First-principles data

Calculations on IrPdCuGa [F-43m] (+1% biaxial strain in the (001) plane) with rSCAN yield a DOS near E_F (about ±0.2 eV) of 0.329 states/eV per atom, a Fermi velocity averaged over the Fermi surface of 5.993 10⁵ m/s, an E(ε) − E(0) of 1.628 meV/atom and a ⟨σ_∥⟩ (tension positive) of 2.004 GPa.
Calculations on C1 Ga1 Ta1 Ti1 [P-3m1, trigonal] ((0001) biaxial strain, ε = +3%) with r2SCAN meta-GGA yield a DOS near E_F (about ±0.2 eV) of 0.328 states/eV per atom, an E(ε) − E(0) of 26.89 meV/atom and a ⟨σ_∥⟩ (tension positive) of 9.812 GPa.
With DFT (PBEsol), we obtain for Mg2 Ru1 Sc2 [I4/mmm, tetragonal] a DOS near E_F (about ±0.2 eV) of 0.485 states/eV per atom, an arithmetic mean of the Voigt and Reuss shear moduli of 36.47 GPa, a Hill-averaged Young's modulus of 91.91 GPa, a stiffness matrix element C11 of 163.2 GPa, a stiffness matrix element C12 of 25.30 GPa and a stiffness matrix element C13 of 45.61 GPa.
Calculations on Zr6C2B [P-31m] (on the lattice of Zr6C2N) with LDA (VWN) yield a DOS near E_F (about ±0.2 eV) of 0.826 states/eV per atom.
With r2SCAN meta-GGA, we obtain for Heusler TaRu2Al [Fm-3m] a DOS near E_F (about ±0.2 eV) of 0.015 states/eV per atom.
With DFT (PBEsol), we obtain for Al1 As2 Sb1 [Cm, monoclinic] a DOS near E_F (about ±0.2 eV) of 0.213 states/eV per atom, an arithmetic mean of the Voigt and Reuss shear moduli of 38.30 GPa, a Hill-averaged Young's modulus of 96.90 GPa, a polarization-averaged intraband plasma energy of 5.247 eV, a directionally averaged resistivity–mean free path product of 18.80 10⁻¹⁶ Ω m² and a Voigt-Reuss-Hill Poisson ratio ν_VRH of 0.265.
With DFT-LDA, we obtain for TiMoNiAl [F-43m] a DOS near E_F (about ±0.2 eV) of 1.120 states/eV per atom and a Fermi velocity averaged over the Fermi surface of 2.346 10⁵ m/s.
With N12, we obtain for VRuCoSi3 [R3m] (+2% biaxial strain in the (0001) plane, other dimensions held) a DOS near E_F (about ±0.2 eV) of 0.881 states/eV per atom, an E(ε) − E(0) of 13.90 meV/atom and a ⟨σ_∥⟩ (tension positive) of 7.604 GPa.
With r2SCAN meta-GGA, we obtain for B2 Ta1 W2 [P4/mbm, tetragonal] a DOS near E_F (about ±0.2 eV) of 0.446 states/eV per atom.
Calculations on Ag1 Al1 Ca1 La1 [P4mm, tetragonal] with r2SCAN meta-GGA (remark: doubtful) yield a DOS near E_F (about ±0.2 eV) of 0.609 states/eV per atom and a Fermi velocity averaged over the Fermi surface of 2.913 10⁵ m/s.
Calculations on O2 Sc1 Ta1 [R3m, rhombohedral] (keeping the ScTaN2 lattice) with OFR2 yield a DOS near E_F (about ±0.2 eV) of 0.512 states/eV per atom and a Fermi velocity averaged over the Fermi surface of 2.843 10⁵ m/s.
Calculations on ZnPt5 [C2/m] with DFT-LDA yield a DOS near E_F (about ±0.2 eV) of 1.004 states/eV per atom.
Calculations on Ag1 Cu3 Ni1 [R3m, rhombohedral] with DFT-LDA yield a DOS near E_F (about ±0.2 eV) of 0.512 states/eV per atom, a spin polarisation of the electronic states near the Fermi level of -8.06 % and a largest local spin magnetic moment μ_spin of 0.128 Bohr magnetons.
With DFT-LDA, we obtain for Cu3 Pd1 Pt2 [P4/mmm, tetragonal] a DOS near E_F (about ±0.2 eV) of 0.988 states/eV per atom.
With HSEsol, we obtain for cubic perovskite BaNbO3 [Pm-3m] (at 10 GPa) a DOS near E_F (about ±0.2 eV) of 0.166 states/eV per atom.
Calculations on As1 Nb1 Si1 [P4/nmm, tetragonal] (ε_biax = -3% in the (110) plane, all other strains zero) with DFT-LDA yield a DOS near E_F (about ±0.2 eV) of 0.190 states/eV per atom.